Computed values

Ru on the Sn site in cassiterite (SnO2) (charge +1, spin 3/2, about D2h symmetry, nucleus: Ru with 6 O at 1.95 to 1.98 Å, part of the defect and with the most spin) was studied in DD-PBE0 on HSE06 geometries (remark: not checked against measurements), where its CQ(¹⁰¹Ru) equals 49.2 MHz.